{"formula": "CrVSe2Te2", "sg": "P-6m2", "xc": "rev-vdW-DF2", "formation energy per atom [eV per atom]": -0.33}
{"formula": "CdTe", "sg": "P63/mmc, no. 194", "xc": "PBE+D3(BJ)", "remark": "doubtful: it includes the strain energy of another functional's geometry", "formation energy per atom [eV per atom]": -0.23, "measured": "CdTe (zincblende, F-43m): formation enthalpy -100 kJ/mol"}